Computed values

Task: estimate the HISS result for an O dangling bond (backed by one Si) with F in place of the O near the interface of SiO2 on Si(001) (model 3) (in the amorphous SiO2, 5.4 Å away from interface 1) (remark: one site in one model; shallow levels aren't counted).
Answer: thermodynamically stable charge state across the entire band gap of Si 0.00 e